Calculated properties

[r2SCAN] Ta10IrPd (P-1, No. 2): bulk modulus B_0 = 223 GPa